LaCu2Sn2 (space group P4/nmm), Sb substituting for Sn (5-fold site), 12.5% Sb
functional: r2SCAN meta-GGA
unit-cell parameter a: 4.477 Å
unit cell dimension c: 10.71 Å
mean dopant-site bond length (CN = 5): 2.607 Å
volume change per atom: -0.077 %

KCaCO3F (space group P-6m2), Na substituting for K, 1 in 4
functional: HSE06@PBE
calculated largest energy gap near the Fermi level: 6.075 eV
calculated energy of the lowest unoccupied state relative to the highest occupied state: 6.075 eV

tetragonal CoNi2Si6(100) slab (space group I4/mmm), 3.8 Å film
functional: DFT (PBEsol)
E_vac − EF: 4.7 eV

monoclinic Mn2Fe2Co(100) slab (space group C2/m), 17.2 Å film
functional: RPBE
E_vac − EF: 3.5 eV